Computed values

Compound, Space group, Case, Functional, Remark, Average outward relaxation of the first-neighbor shell around the defect [Å], Largest host-atom relaxation distance [Å]
tetragonal Ga2AuSe4, P-42m, "V_Se^{×}, periodic cell with 28 atoms", DFT (r2SCAN), -, 0.874, 1.081
tetragonal Ru2ScGe2, I4/mmm, "Ru_Sc^{×}, periodic cell with 25 atoms", DFT (r2SCAN), -, 0.009, 0.190
cubic Pt7Sb, Fm-3m, "Pt_Sb^{×}, periodic cell with 32 atoms", DFT (r2SCAN), -, -0.008, 0.008
monoclinic PdPtF5, C2/c, "Pt_Pd^{×}, periodic cell with 28 atoms", DFT (r2SCAN), -, -0.037, 0.477
trigonal Bi2SrO6, P-31m, "Sr_Bi^{×}, periodic cell with 27 atoms", DFT (r2SCAN), -, 0.248, 0.257
Sn2Ge3Si3, Amm2, "neutral Ge-on-Sn antisite, 32-atom cell", DFT (r2SCAN), -, -0.131, 0.137
La2Pd4ZnAl3, C222, "neutral Zn-on-Al antisite (4-fold site), 30-atom cell", DFT (r2SCAN), -, 0.032, 0.036
InGa2P3, P2, "neutral Ga vacancy (site 3 of 3), 24-atom cell", DFT (r2SCAN), -, 0.022, 0.111
trigonal IrBaSbO6, P312, "V_O^{×}, periodic cell with 27 atoms", DFT (r2SCAN), -, 0.015, 0.343
monoclinic ordered YSc1.5In0.5N3, C2, "Y_Sc^{×} (site 1 of 3), periodic cell with 36 atoms", DFT (r2SCAN), -, 0.069, 0.071
rhombohedral Sc4YMgSe8, R3m, "Mg_Se^{×} (next to 1 Mg and 3 Sc), periodic cell with 28 atoms", DFT (r2SCAN), -, 0.564, 2.105
B6N5P, Pmm2, "neutral P vacancy, 48-atom cell", DFT (r2SCAN), -, -0.131, 0.435
TaVPt6, P4/mmm, "neutral V-on-Ta antisite, 32-atom cell", DFT (r2SCAN), -, 0.013, 0.022
orthorhombic Sn4As3S, Cmmm, "S_Sn^{×} (next to 5 As and 1 S), periodic cell with 32 atoms", DFT (r2SCAN), -, 0.050, 0.284
orthorhombic ordered In0.125Ga0.25Al0.625N, Pmm2, "V_N^{×} (site 3 of 6), periodic cell with 32 atoms", DFT (r2SCAN), -, -0.002, 0.267
cubic Fe15Si, Pm-3m, "V_Fe^{×} (site 2 of 4), periodic cell with 32 atoms", DFT (r2SCAN), -, -0.119, 0.119
orthorhombic VNbTa2O10, Amm2, "v_O^{×} (site 2 of 6), periodic cell with 28 atoms", hybrid DFT (HSE06), -, 0.175, 0.852
rhombohedral Cu3Ba3Si2, R-3m, "V_Ba^{×} (18-fold site), periodic cell with 32 atoms", DFT (r2SCAN), -, 0.022, 0.340
monoclinic Zn7S5Te2, Cm, "Zn_Te^{×} (site 1 of 2), periodic cell with 28 atoms", DFT (r2SCAN), -, -0.103, 0.541
tetragonal AlFeGe, I4mm, "Al_Fe^{×}, periodic cell with 27 atoms", DFT (r2SCAN), -, 0.059, 0.101
tetragonal Rb3FrTe2, P-4m2, "V_Rb^{×} (site 3 of 3), periodic cell with 24 atoms", DFT (r2SCAN), -, 0.132, 0.203
monoclinic Ga2In4As3Sb3, Pm, "Sb_As^{×} (site 3 of 3), periodic cell with 24 atoms", DFT (r2SCAN), -, 0.115, 0.134
HfMnInS3, Cmcm, "neutral Mn vacancy, 36-atom cell", DFT (r2SCAN), not the ground state, -0.005, 0.280
orthorhombic Al3Cu3Ti2, Pmmm, "Ti_Al^{×} (site 1 of 3), periodic cell with 32 atoms", DFT (r2SCAN), -, 0.019, 0.046